Calculated properties

ZnO (P63mc) with Ca on 1.39% of the Zn sites (5.9×10²⁰ cm⁻³), periodic array of neutral dopants, at the undoped r2SCAN lattice, no spin-orbit coupling
functional: LAK on r²SCAN geometries
remark: not checked against measurements
conduction-band velocity normalised to the undoped value, after correction for supercell folding, at the energy to which one electron per dopant would fill the band: 1
retained spectral weight (unfolded conduction band, at the level for 1 electron/dopant): 98 %
Ca character of the CB (at EF for 1 e⁻ per dopant): 0.2 %
conduction-band character from the original atom on the dopant site before substitution, at the one-electron-per-dopant Fermi level: 0.7 %

InAlP2 (P-4m2) with Zn on 3.12% of the Al sites (3.4×10²⁰ cm⁻³), ordered alloy, periodic array of neutral dopants, at the undoped r2SCAN lattice, no spin-orbit coupling
functional: TASK on r²SCAN geometries
remark: not checked against measurements
folding-corrected band slope dE/dk at the Fermi surface relative to the undoped band's: 0.99
Fermi-surface spectral weight of the unfolded band: 84 %
site-projected band weight on Zn (Fermi surface): 2.1 %
projected weight of the undoped band on the atom to be replaced, at the Fermi surface: 0.2 %

MgZnO2 (Pmc21) with In on 6.25% of the Mg sites (1.3×10²¹ cm⁻³), ordered alloy, periodic array of neutral dopants, at the undoped r2SCAN lattice, no spin-orbit coupling
functional: DFT (r2SCAN)
remark: not checked against measurements
folding-corrected band slope dE/dk at the Fermi surface relative to the undoped band's: 0.92
Fermi-surface spectral weight of the unfolded band: 73 %
site-projected band weight on In (Fermi surface): 20 %
projected weight of the undoped band on the atom to be replaced, at the Fermi surface: 0.6 %

InN (P63mc) with Si on 2.78% of the In sites (8.9×10²⁰ cm⁻³), periodic array of neutral dopants, at the undoped r2SCAN lattice, no spin-orbit coupling
functional: LAK on r²SCAN geometries
remark: not checked against measurements
folding-corrected band slope dE/dk at the Fermi surface relative to the undoped band's: 0.99
Fermi-surface spectral weight of the unfolded band: 95 %
site-projected band weight on Si (Fermi surface): 0.7 %
projected weight of the undoped band on the atom to be replaced, at the Fermi surface: 1.1 %

AlP (F-43m) with Mg on 1.56% of the Al sites (3.8×10²⁰ cm⁻³), periodic array of neutral dopants, at the undoped r2SCAN lattice, no spin-orbit coupling
functional: TASK on r²SCAN geometries
remark: not checked against measurements
folding-corrected band slope dE/dk at the Fermi surface relative to the undoped band's: 0.85
Fermi-surface spectral weight of the unfolded band: 76 %
site-projected band weight on Mg (Fermi surface): 0.9 %
projected weight of the undoped band on the atom to be replaced, at the Fermi surface: 0.2 %

GaP (F-43m) with Al on 3.12% of the Ga sites (7.7×10²⁰ cm⁻³), periodic array of neutral dopants, at the undoped r2SCAN lattice, no spin-orbit coupling
functional: LAK on r²SCAN geometries
remark: not checked against measurements
conduction-band velocity normalised to the undoped value, after correction for supercell folding, at the energy to which one electron per dopant would fill the band: 1
retained spectral weight (unfolded conduction band, at the level for 1 electron/dopant): 99 %
Al character of the CB (at EF for 1 e⁻ per dopant): 1.2 %
conduction-band character from the original atom on the dopant site before substitution, at the one-electron-per-dopant Fermi level: 1.9 %

monoclinic β polymorph of Ga2O3 (C2/m) with Ga-site P doping (site fraction 8.33%, dopant density 3.2×10²¹/cm³), charge-neutral periodic doping, site bonded to 4 oxygen atoms, cell fixed to the undoped r2SCAN lattice, dopant site symmetry m, no spin-orbit interaction
functional: LAK on r²SCAN geometries
remark: not checked against measurements; another form is close in energy, and other methods may prefer it
conduction-band velocity normalised to the undoped value, after correction for supercell folding, at the energy to which one electron per dopant would fill the band: 0.92
retained spectral weight (unfolded conduction band, at the level for 1 electron/dopant): 81 %
P character of the CB (at EF for 1 e⁻ per dopant): 2.9 %
conduction-band character from the original atom on the dopant site before substitution, at the one-electron-per-dopant Fermi level: 3.8 %

InGaZnO4:La (R3m) at a doping concentration of 7.7×10²⁰ cm⁻³ (6.25% of Ga replaced), layered Ga/Zn ordering, periodically repeated neutral impurities, r2SCAN lattice of the pure host crystal, spin-orbit coupling not included
functional: DFT (r2SCAN)
remark: not checked against measurements
conduction-band velocity normalised to the undoped value, after correction for supercell folding, at the energy to which one electron per dopant would fill the band: 0.98
retained spectral weight (unfolded conduction band, at the level for 1 electron/dopant): 95 %
La character of the CB (at EF for 1 e⁻ per dopant): 0.8 %
conduction-band character from the original atom on the dopant site before substitution, at the one-electron-per-dopant Fermi level: 1.0 %

aluminum-doped Ga2O3 in the α (R-3c) phase (Al on 6.25% of Ga sites, 2.6×10²¹ Al atoms per cm³), periodic dopants in the neutral charge state, lattice vectors of the r2SCAN-relaxed undoped host, spin-orbit effects omitted
functional: HSE06 on r²SCAN geometries
remark: not checked against measurements
conduction-band velocity normalised to the undoped value, after correction for supercell folding, at the energy to which one electron per dopant would fill the band: 0.99
retained spectral weight (unfolded conduction band, at the level for 1 electron/dopant): 98 %
Al character of the CB (at EF for 1 e⁻ per dopant): 0.8 %
conduction-band character from the original atom on the dopant site before substitution, at the one-electron-per-dopant Fermi level: 3.2 %

ZnS in the cubic F-43m structure with 6.25% of the Zn atoms replaced by In (1.6×10²¹ cm⁻³), periodic dopants in the neutral charge state, lattice vectors of the r2SCAN-relaxed undoped host, spin-orbit effects omitted
functional: TASK on r²SCAN geometries
remark: not checked against measurements
conduction-band velocity normalised to the undoped value, after correction for supercell folding, at the energy to which one electron per dopant would fill the band: 0.97
retained spectral weight (unfolded conduction band, at the level for 1 electron/dopant): 74 %
In character of the CB (at EF for 1 e⁻ per dopant): 1.4 %
conduction-band character from the original atom on the dopant site before substitution, at the one-electron-per-dopant Fermi level: 3.0 %

Cd-doped GaAlAs2 (P-4m2, 1.4×10²¹ cm⁻³, 12.5% of Ga sites substituted), neutral dopants arranged periodically in an ordered alloy, fixed undoped r2SCAN cell, without spin-orbit interaction
functional: TASK on r²SCAN geometries
remark: not checked against measurements
folding-corrected band slope dE/dk at the Fermi surface relative to the undoped band's: 0.93
Fermi-surface spectral weight of the unfolded band: 70 %
site-projected band weight on Cd (Fermi surface): 7.0 %
projected weight of the undoped band on the atom to be replaced, at the Fermi surface: 1.8 %

Se-doped AlAs (F-43m, 6.8×10²⁰ cm⁻³, 3.12% of As sites substituted), periodic dopants in the neutral charge state, lattice vectors of the r2SCAN-relaxed undoped host, spin-orbit effects omitted
functional: HSE06 on r²SCAN geometries
remark: not checked against measurements
folding-corrected band slope dE/dk at the Fermi surface relative to the undoped band's: 1.01
Fermi-surface spectral weight of the unfolded band: 92 %
site-projected band weight on Se (Fermi surface): 3.6 %
projected weight of the undoped band on the atom to be replaced, at the Fermi surface: 1.3 %

N-doped InAs (F-43m, 5.6×10²⁰ cm⁻³, 3.12% of As sites substituted), ordered neutral dopants, r2SCAN+rVV10 lattice parameters of the pristine host, spin-orbit coupling neglected
functional: DFT (r2SCAN)
remark: not checked against measurements; the doped cell is a semimetal
conduction-band velocity normalised to the undoped value, after correction for supercell folding, at the energy to which one electron per dopant would fill the band: 0.96
retained spectral weight (unfolded conduction band, at the level for 1 electron/dopant): 77 %
N character of the CB (at EF for 1 e⁻ per dopant): 1.1 %
conduction-band character from the original atom on the dopant site before substitution, at the one-electron-per-dopant Fermi level: 1.0 %

P-doped CdTe (F-43m, 2.3×10²⁰ cm⁻³, 1.56% of Te sites substituted), ordered neutral dopants, r2SCAN+rVV10 lattice parameters of the pristine host, spin-orbit coupling neglected
functional: DFT (r2SCAN)
remark: not checked against measurements
folding-corrected band slope dE/dk at the Fermi surface relative to the undoped band's: 0.96
Fermi-surface spectral weight of the unfolded band: 94 %
site-projected band weight on P (Fermi surface): 3.3 %
projected weight of the undoped band on the atom to be replaced, at the Fermi surface: 1.3 %

Sb-doped GaAs (F-43m, 6.9×10²⁰ cm⁻³, 3.12% of As sites substituted), periodic dopants in the neutral charge state, lattice vectors of the r2SCAN-relaxed undoped host, spin-orbit effects omitted
functional: LAK on r²SCAN geometries
remark: not checked against measurements
conduction-band velocity normalised to the undoped value, after correction for supercell folding, at the energy to which one electron per dopant would fill the band: 1
retained spectral weight (unfolded conduction band, at the level for 1 electron/dopant): 98 %
Sb character of the CB (at EF for 1 e⁻ per dopant): 1.0 %
conduction-band character from the original atom on the dopant site before substitution, at the one-electron-per-dopant Fermi level: 1.2 %

BN in the cubic F-43m structure with 1.56% of the N atoms replaced by Se (1.3×10²¹ cm⁻³), periodic dopants in the neutral charge state, lattice vectors of the r2SCAN-relaxed undoped host, spin-orbit effects omitted
functional: DFT (r2SCAN)
remark: not checked against measurements
folding-corrected band slope dE/dk at the Fermi surface relative to the undoped band's: 0.99
Fermi-surface spectral weight of the unfolded band: 92 %
site-projected band weight on Se (Fermi surface): 3.9 %
projected weight of the undoped band on the atom to be replaced, at the Fermi surface: 0.6 %

Si-doped GaSb (F-43m, 5.5×10²⁰ cm⁻³, 3.12% of Ga sites substituted), ordered neutral dopants, r2SCAN+rVV10 lattice parameters of the pristine host, spin-orbit coupling neglected
functional: TASK on r²SCAN geometries
remark: not checked against measurements
folding-corrected band slope dE/dk at the Fermi surface relative to the undoped band's: 0.98
Fermi-surface spectral weight of the unfolded band: 85 %
site-projected band weight on Si (Fermi surface): 5.0 %
projected weight of the undoped band on the atom to be replaced, at the Fermi surface: 1.5 %

β-phase Ga2O3 (C2/m) doped on Ga sites to As/(As + Ga) = 1.67 at.% (6.3×10²⁰ As atoms/cm³), charge-neutral periodic doping, site bonded to 6 oxygen atoms, cell fixed to the undoped r2SCAN lattice, dopant site symmetry m, no spin-orbit interaction
functional: LAK on r²SCAN geometries
remark: not checked against measurements; another form is close in energy, and other methods may prefer it
conduction-band velocity normalised to the undoped value, after correction for supercell folding, at the energy to which one electron per dopant would fill the band: 0.96
retained spectral weight (unfolded conduction band, at the level for 1 electron/dopant): 93 %
As character of the CB (at EF for 1 e⁻ per dopant): 1.0 %
conduction-band character from the original atom on the dopant site before substitution, at the one-electron-per-dopant Fermi level: 0.9 %

GaP (F-43m) with Te on 3.12% of the P sites (7.7×10²⁰ cm⁻³), periodic array of neutral dopants, at the undoped r2SCAN lattice, no spin-orbit coupling
functional: LAK on r²SCAN geometries
remark: not checked against measurements
folding-corrected band slope dE/dk at the Fermi surface relative to the undoped band's: 1
Fermi-surface spectral weight of the unfolded band: 92 %
site-projected band weight on Te (Fermi surface): 2.8 %
projected weight of the undoped band on the atom to be replaced, at the Fermi surface: 1.2 %

MgZnO2 (Pmc2₁) containing 6.6×10²⁰ cm⁻³ Mo dopants on Mg sites (Mo occupancy of 3.12% of the Mg sites), ordered alloy, periodic array of neutral dopants, at the undoped r2SCAN lattice, site symmetry 1, no spin-orbit coupling
functional: DFT (r2SCAN)
remark: not checked against measurements; another form is close in energy, and other methods may prefer it
folding-corrected band slope dE/dk at the Fermi surface relative to the undoped band's: 0.95
Fermi-surface spectral weight of the unfolded band: 94 %
site-projected band weight on Mo (Fermi surface): 4.8 %
projected weight of the undoped band on the atom to be replaced, at the Fermi surface: 0.3 %

diamond:Sb (Fd-3m host, 0.781% Sb occupancy of the C sites, 1.4×10²¹ dopants per cm³), periodic dopants in the neutral charge state, lattice vectors of the r2SCAN-relaxed undoped host, spin-orbit effects omitted
functional: DFT (r2SCAN)
remark: not checked against measurements
folding-corrected band slope dE/dk at the Fermi surface relative to the undoped band's: 0.97
Fermi-surface spectral weight of the unfolded band: 76 %
site-projected band weight on Sb (Fermi surface): 8.5 %
projected weight of the undoped band on the atom to be replaced, at the Fermi surface: 0.8 %

Zr-doped InP (F-43m, 6.1×10²⁰ cm⁻³, 3.12% of In sites substituted), periodic neutral doping, host r2SCAN-rVV10 lattice, site symmetry -42m, without spin-orbit coupling
functional: DFT (r2SCAN)
remark: not checked against measurements; another form is close in energy, and other methods may prefer it; the band is ill-defined at some k-points; dopant states pin the Fermi level, so the carrier count is an estimate
conduction-band velocity normalised to the undoped value, after correction for supercell folding, at the energy to which one electron per dopant would fill the band: 0.79

heavily germanium-doped ZnO (P63mc, 2.78% of the zinc replaced, 1.2×10²¹ dopant atoms/cm³), neutral dopant in a 3m configuration, repeated periodically, cell clamped at the dopant-free r2SCAN lattice, SO coupling ignored
functional: DFT (r2SCAN)
remark: not checked against measurements; another form is close in energy, and other methods may prefer it
folding-corrected band slope dE/dk at the Fermi surface relative to the undoped band's: 0.99
Fermi-surface spectral weight of the unfolded band: 90 %
site-projected band weight on Ge (Fermi surface): 4.1 %
projected weight of the undoped band on the atom to be replaced, at the Fermi surface: 1.2 %

niobium-doped Ga2O3 in the α (R-3c) phase (Nb on 3.12% of Ga sites, 1.3×10²¹ Nb atoms per cm³), periodic dopants in the neutral charge state, lattice vectors of the r2SCAN-relaxed undoped host, spin-orbit effects omitted
functional: HSE06 on r²SCAN geometries
remark: not checked against measurements
conduction-band velocity normalised to the undoped value, after correction for supercell folding, at the energy to which one electron per dopant would fill the band: 0.99
retained spectral weight (unfolded conduction band, at the level for 1 electron/dopant): 96 %
Nb character of the CB (at EF for 1 e⁻ per dopant): 0.8 %
conduction-band character from the original atom on the dopant site before substitution, at the one-electron-per-dopant Fermi level: 1.6 %